Calculated properties

Q: What does r2SCAN's bands fitted to HSE06's (with spin-orbit coupling) give for ZnIn2GeN4 (I-42m, tetragonal)?
A: The band gap of the bands used, in HSE06 with spin-orbit coupling is 1.54 eV.

Task: estimate the r2SCAN+rVV10 result for Na2HgS2 (Pbca, orthorhombic).
Answer: density 4.30 g/cm³, energy above competing phases -37 meV/atom and cohesive energy 2.75 eV/atom

Task: estimate the r²SCAN result for Sc4NiGe8 (Pmm2, orthorhombic).
Answer: net moment 0.00 μB per atom

Task: estimate the r²SCAN result for Ca4OF6 (P42/nmc).
Answer: energy of formation -4.03 eV per atom